Simulation summary

Pb3S2Se [C2/c] / PET-OMAD-S (machine-learned potential) / shear modulus (Hill average) 24.33 GPa / Young's modulus (Hill average) 63.04 GPa / Poisson's ratio (Hill average) 0.296 / longitudinal speed of sound in a polycrystal 3.248 km/s / transverse speed of sound in a polycrystal 1.749 km/s / elastic Debye temperature 194.7 K
tetragonal Au₃Mn₂ [I4/mmm, tetragonal] / MACE-MPA-0 (machine-learned potential) / shear modulus (Hill average) 30.75 GPa / Young's modulus (Hill average) 84.60 GPa / elastic constant C11 121.4 GPa / elastic constant C12 107.6 GPa / elastic constant C13 105.3 GPa / elastic constant C33 147.9 GPa
monoclinic Nb₃Sr₂O₈ [C2/m, monoclinic] / MACE-MPA-0 (machine-learned potential) / shear modulus (Hill average) 32.36 GPa / Young's modulus (Hill average) 87.94 GPa / Poisson's ratio (Hill average) 0.359 / longitudinal speed of sound in a polycrystal 5.395 km/s / transverse speed of sound in a polycrystal 2.531 km/s / elastic Debye temperature 346.1 K
monoclinic Pb₂Zn₂As₃P [C2, monoclinic] / PET-OMat-S (machine-learned potential) / shear modulus (Hill average) 24.52 GPa / Young's modulus (Hill average) 63.04 GPa / Poisson's ratio (Hill average) 0.285 / longitudinal speed of sound in a polycrystal 3.634 km/s / transverse speed of sound in a polycrystal 1.992 km/s / elastic Debye temperature 220.7 K
monoclinic Cu₃Au₂ [C2/m, monoclinic] / PET-OMAD-S (machine-learned potential) / shear modulus (Hill average) 33.66 GPa / Young's modulus (Hill average) 94.17 GPa / energy relative to the R-3m structure -74.94 meV/atom / Poisson's ratio (Hill average) 0.399 / longitudinal speed of sound in a polycrystal 3.757 km/s / transverse speed of sound in a polycrystal 1.542 km/s
orthorhombic Ga₅NP₄ [Imm2, orthorhombic] / PET-OMat-S (machine-learned potential) / shear modulus (Hill average) 54.92 GPa / Young's modulus (Hill average) 135.0 GPa / Poisson's ratio (Hill average) 0.229 / Vickers hardness (empirical estimate) 8.293 GPa / longitudinal speed of sound in a polycrystal 6.026 km/s / transverse speed of sound in a polycrystal 3.572 km/s
orthorhombic Ni₂Nb₂GeSi [Pmc2₁, orthorhombic] / PET-OMat-S (machine-learned potential) / shear modulus (Hill average) 90.64 GPa / Young's modulus (Hill average) 235.2 GPa / Poisson's ratio (Hill average) 0.297 / longitudinal speed of sound in a polycrystal 6.283 km/s / transverse speed of sound in a polycrystal 3.373 km/s / elastic Debye temperature 464.9 K
monoclinic Ni₇PtSi₈ [Cm, monoclinic] / PET-OMat-S (machine-learned potential) / shear modulus (Hill average) 62.44 GPa / Young's modulus (Hill average) 166.5 GPa / Poisson's ratio (Hill average) 0.333 / longitudinal speed of sound in a polycrystal 6.030 km/s / transverse speed of sound in a polycrystal 3.016 km/s / elastic Debye temperature 433.4 K
NbCo3Zn2 [P4/mmm] / PET-OMat-S (machine-learned potential) / shear modulus (Hill average) 53.78 GPa / Young's modulus (Hill average) 145.0 GPa / elastic constant C11 193.4 GPa / elastic constant C12 165.4 GPa / elastic constant C13 119.0 GPa / elastic constant C33 235.7 GPa
NbVO5 [P4/nmm] / DFT (PBEsol) / shear modulus (Hill average) 47.38 GPa / Young's modulus (Hill average) 122.1 GPa / elastic constant C11 228.6 GPa / elastic constant C12 64.83 GPa / elastic constant C13 54.45 GPa
orthorhombic Al₄CuMn₃ [Pmmm, orthorhombic] / SevenNet-l3i5 (machine-learned potential) / shear modulus (Hill average) 39.17 GPa / Young's modulus (Hill average) 107.6 GPa / Poisson's ratio (Hill average) 0.374 / longitudinal speed of sound in a polycrystal 5.951 km/s / transverse speed of sound in a polycrystal 2.671 km/s / elastic Debye temperature 384.3 K
orthorhombic Ga₂AlAgBa [Imm2, orthorhombic] / SevenNet-l3i5 (machine-learned potential) / shear modulus (Hill average) 13.39 GPa / Young's modulus (Hill average) 36.89 GPa / Poisson's ratio (Hill average) 0.378 / longitudinal speed of sound in a polycrystal 3.416 km/s / transverse speed of sound in a polycrystal 1.515 km/s / elastic Debye temperature 177.9 K
BeNa2GeS4 [I-4] / PET-OMat-S (machine-learned potential) / shear modulus (Hill average) 15.29 GPa / Young's modulus (Hill average) 40.50 GPa / elastic constant C11 82.37 GPa / elastic constant C12 26.98 GPa / elastic constant C13 31.37 GPa / elastic constant C33 35.51 GPa
hexagonal lutetium(III) bromide [P6₃/m, hexagonal] / DFT (r2SCAN) / shear modulus (Hill average) 8.26 GPa / Young's modulus (Hill average) 19.73 GPa / elastic constant C11 10.06 GPa / elastic constant C12 1.77 GPa / elastic constant C13 6.74 GPa
trigonal thallous sulfide [P3̄m1, trigonal] / DFT (PBEsol) (remark: doubtful: it relaxed to a cell whose proportions differ from the given one's by over 8%) / shear modulus (Hill average) 9.51 GPa / Young's modulus (Hill average) 24.63 GPa / elastic constant C11 39.27 GPa / elastic constant C12 9.84 GPa / elastic constant C13 16.74 GPa / elastic constant C33 20.67 GPa
orthorhombic CuPtRhTi [Pmmm, orthorhombic] / PET-OMat-S (machine-learned potential) / shear modulus (Hill average) 93.64 GPa / Young's modulus (Hill average) 243.3 GPa / Poisson's ratio (Hill average) 0.299 / longitudinal speed of sound in a polycrystal 5.210 km/s / transverse speed of sound in a polycrystal 2.789 km/s / elastic Debye temperature 383.7 K
Sc2PSb [P63/mmc], on the lattice of Sc2PBi / PET-OMat-S (machine-learned potential) / shear modulus (Hill average) 31.46 GPa / Young's modulus (Hill average) 81.73 GPa / elastic constant C11 90.51 GPa / elastic constant C12 48.73 GPa / elastic constant C13 55.88 GPa / elastic constant C33 113.6 GPa
orthorhombic NbTi₃Si₂ [Cmme, orthorhombic] / PET-OMat-S (machine-learned potential) / shear modulus (Hill average) 92.45 GPa / Young's modulus (Hill average) 230.1 GPa / highest zone-centre vibration of the computed cell 428.4 cm⁻¹ / energy relative to the Fmm2 order 3.765 meV/atom / Poisson's ratio (Hill average) 0.244 / longitudinal speed of sound in a polycrystal 7.311 km/s
Cs2NiTeO6 [P-3m1] / DFT (PBEsol) / shear modulus (Hill average) 16.86 GPa / Young's modulus (Hill average) 43.71 GPa / elastic constant C11 43.73 GPa / elastic constant C12 19.63 GPa / elastic constant C13 7.75 GPa
TiNb6Ga [Amm2] / MACE-MPA-0 (machine-learned potential) / shear modulus (Hill average) 37.00 GPa / Young's modulus (Hill average) 103.0 GPa / Poisson's ratio (Hill average) 0.392 / longitudinal speed of sound in a polycrystal 5.128 km/s / transverse speed of sound in a polycrystal 2.158 km/s / elastic Debye temperature 279.1 K
monoclinic NiRuIrSi₃ [Pm, monoclinic] / MACE-MPA-0 (machine-learned potential) / shear modulus (Hill average) 62.05 GPa / Young's modulus (Hill average) 165.8 GPa / Poisson's ratio (Hill average) 0.336 / longitudinal speed of sound in a polycrystal 5.188 km/s / transverse speed of sound in a polycrystal 2.576 km/s / elastic Debye temperature 366.9 K
monoclinic Be₃Cd₃Se₂Te₄ [Cm, monoclinic] / MACE-MPA-0 (machine-learned potential) / shear modulus (Hill average) 22.58 GPa / Young's modulus (Hill average) 58.96 GPa / Poisson's ratio (Hill average) 0.306 / longitudinal speed of sound in a polycrystal 3.912 km/s / transverse speed of sound in a polycrystal 2.070 km/s / elastic Debye temperature 229.3 K
rhombohedral CaAlBSnO₆ [R3, rhombohedral] / PET-OMat-S (machine-learned potential) / shear modulus (Hill average) 29.84 GPa / Young's modulus (Hill average) 81.11 GPa / elastic constant C11 184.7 GPa / elastic constant C12 110.8 GPa / elastic constant C13 53.72 GPa / elastic constant C33 112.0 GPa
cubic GaNaCs₂Br₆ [Fm3̄m, cubic] / DFT (PBEsol) / shear modulus (Hill average) 10.55 GPa / Young's modulus (Hill average) 26.75 GPa / elastic constant C11 37.13 GPa / elastic constant C12 10.26 GPa / elastic constant C44 8.97 GPa
tetragonal K₂GeBr₆ [I4/m, tetragonal] / DFT (PBEsol) / shear modulus (Hill average) 5.04 GPa / Young's modulus (Hill average) 13.48 GPa / elastic constant C11 22.69 GPa / elastic constant C12 5.86 GPa / elastic constant C13 11.60 GPa
trigonal Mg₂Cr₄CAs [P3̄m1, trigonal] / PET-OMat-S (machine-learned potential) / shear modulus (Hill average) 55.05 GPa / Young's modulus (Hill average) 125.1 GPa / elastic constant C11 117.5 GPa / elastic constant C12 -14.48 GPa / elastic constant C13 47.92 GPa / elastic constant C33 171.2 GPa
rhombohedral NbY₆Se₁₂ [R3̄, rhombohedral] / MACE-MPA-0 (machine-learned potential) / shear modulus (Hill average) 12.78 GPa / Young's modulus (Hill average) 34.86 GPa / elastic constant C11 58.63 GPa / elastic constant C12 39.67 GPa / elastic constant C13 30.26 GPa / elastic constant C33 65.60 GPa
tetragonal MoSc₂O₆ [I4̄2m, tetragonal] / DFT (PBEsol) / shear modulus (Hill average) 54.67 GPa / Young's modulus (Hill average) 147.0 GPa / elastic constant C11 196.0 GPa / elastic constant C12 150.7 GPa / elastic constant C13 116.2 GPa
monoclinic Y₆N₅F [C2/m, monoclinic] / PET-MAD-S 1.6 (machine-learned potential) / shear modulus (Hill average) 108.4 GPa / Young's modulus (Hill average) 257.5 GPa / Poisson's ratio (Hill average) 0.188 / longitudinal speed of sound in a polycrystal 6.959 km/s / transverse speed of sound in a polycrystal 4.314 km/s / elastic Debye temperature 576.9 K
K2MnBr4 [I4/mmm], on the lattice of Rb2MnBr4 / hybrid DFT (HSE06) / shear modulus (Hill average) 7.04 GPa / Young's modulus (Hill average) 17.80 GPa / elastic constant C11 27.91 GPa / elastic constant C12 5.35 GPa / elastic constant C13 6.99 GPa / elastic constant C33 19.45 GPa
triclinic Ga₅NPAs₃ [P1, triclinic], P1 order with 45% unlike pairs / PET-OMat-S (machine-learned potential) / shear modulus (Hill average) 46.85 GPa / Young's modulus (Hill average) 115.5 GPa / highest zone-centre vibration of the computed cell 528.0 cm⁻¹ / energy relative to the Cm order with 42% unlike pairs 2.942 meV/atom / Poisson's ratio (Hill average) 0.232 / Vickers hardness (empirical estimate) 7.075 GPa
rhombohedral SnPb₃MgTe₅ [R3̄m, rhombohedral], R3m order with 14% unlike pairs / MACE-MPA-0 (machine-learned potential) / shear modulus (Hill average) 20.50 GPa / Young's modulus (Hill average) 52.32 GPa / highest zone-centre vibration of the computed cell 192.5 cm⁻¹ / energy relative to the R3m order with 29% unlike pairs 1.756 meV/atom / Poisson's ratio (Hill average) 0.276 / longitudinal speed of sound in a polycrystal 3.073 km/s